formula & case & functional & remark & result \\
\hline
a-In-Zn-O (cation ratio In:Zn = 1:5) & O atom (bonded to 1 In and 3 Zn at 1.93 to 2.29 Å) (the higher in coupling of 2 such), defect-free, melt-quenched sample 3 & DFT-r2SCAN & such values missed their lab check; a learned potential made the glass & nuclear quadrupole coupling constant C_Q of ¹⁷O 2.11 MHz; quadrupole asymmetry parameter η 0.47 \\
amorphous Ga-Zn oxide (Ga:Zn = 1:5) & O atom (bonded to 4 Zn; 3.79 Å from the defect) at interstitial H (charge -1; as a hydroxyl; nearest metals Zn at 2.3 Å, Zn at 2.5 Å, Zn at 2.8 Å, Zn at 3.0 Å and Zn at 3.4 Å) & DFT-r2SCAN & such values missed their lab check; a learned potential made the glass; metals trap two of the electrons, and in HSE06 such forms are almost never as stable as charge +1; includes a lasting rearrangement of the glass; the sign means little, as η is near 1 & nuclear quadrupole coupling constant C_Q of ¹⁷O 2.77 MHz; quadrupole asymmetry parameter η 0.91 \\
In-Ga-Zn oxide (amorphous, 2:1:3 metal atomic ratio) & O atom (bonded to 2 In, 1 Ga and 1 Zn at 1.84 to 2.36 Å), defect-free, melt-quenched sample 5 & HSE06 on r2SCAN geometries & such values missed their lab check; a learned potential made the glass & nuclear quadrupole coupling constant C_Q of ¹⁷O 2.38 MHz \\
In-Ga-Zn oxide (amorphous, 1:3:2 metal atomic ratio) & O atom (bonded to 2 In, 1 Ga and 1 Zn; to 1 In, 1 Ga and 1 Zn without the defect; 2.66 Å from the defect) at an O vacancy with one H 2.5 Å away (charge -1; as H on metal; the missing O was bonded to 2 In, 1 Ga and 1 Zn; the metals nearest to the vacant site are In at 1.8 Å, In at 1.9 Å, Ga at 2.3 Å, Zn at 2.5 Å and Zn at 3.7 Å) & HSE06 on r2SCAN geometries & such values missed their lab check; a learned potential made the glass; metals trap two of the electrons, and in HSE06 such forms are almost never as stable as charge +1 & nuclear quadrupole coupling constant C_Q of ¹⁷O -2.85 MHz \\